When Bi5Hf4Sb3 in No. 42 is calculated with OFR2 (remark: doubtful), the electronic density of states near the Fermi level (within about 0.4 eV) is 0.350 states/eV per atom.

We ran PBEsol on substitutional Nb on the Cr site (Nb_Cr) (site 1 of 2) in Cr4SrSe8 in No. 166 (substituted fraction x = 1/8) and found that its electronic density of states near the Fermi level (within about 0.4 eV) is 0.432 states/eV per atom, its degree of spin polarisation around EF is 57.25 %, its net spin magnetic moment per cell is 19.04 μ_B and its largest on-site spin moment is 2.720 μ_B.

When substitutional Ta on the Sc site (Ta_Sc) in PdScY in No. 157 (substituted fraction x = 1/9) is calculated with PBEsol, the electronic density of states near the Fermi level (within about 0.4 eV) is 1.028 states/eV per atom.

When Y4Rh3Au in P4/mmm is calculated with r2SCAN+SOC, the electronic density of states near the Fermi level (within about 0.4 eV) is 0.519 states/eV per atom.